Calculated properties

crystal & space group & system & method & remark & formation energy from the elements [eV/atom] \\
\hline
monoclinic ordered PbS$_{0.75}$Te$_{0.25}$ & Cc, #9 & P1 atomic arrangement with 42% mixed pairs & rSCAN & doubtful: it includes the strain energy of another functional's geometry & -0.60 \\